{"formula": "hydroxylated α-Al2O3(0001), with 15.3 bridging OH per nm²", "case": "surface O atom (bonded to 2 Al, and to Al of the adsorbate; level with the adsorbate-free surface's top heavy atom; one of 2 alike) beside the adsorbed product of the step O-H* + O-AlBr2* → (O)2AlBr* + HBr (earlier: AlBr3 monomer binds at O-H and loses Br as HBr), coverage 0.73 per nm²", "xc": "r2SCAN+rVV10", "remark": "the product may have lower forms", "shortest bond length O-Al [Å]": 1.80, "longest bond length O-Al [Å]": 1.88, "bond length O-Al (to the adsorbate) [Å]": 1.72}